Simulation summary

GeSi3 [P-4m2], interstitial Co, an ordered alloy by DD-RSH-CAM (remark: this charge state isn't settled) -> closest cobalt–silicon distance, charge state +1 2.44 angstrom